crystal	case	theory	remark	quadrupole coupling C_Q of ¹⁷O [MHz]	field-gradient asymmetry η
amorphous InGaZnO4 of low density (5.24 g/cm³)	O atom (bonded to 1 In and 2 Ga; 2.90 Å from the defect) at interstitial H (charge +1; as a hydroxyl; nearest metals Zn at 2.4 Å, In at 2.6 Å, In at 2.9 Å, In at 3.1 Å and Ga at 3.2 Å)	r2SCAN	such values missed their lab check; a learned potential made the glass	3.01	0.82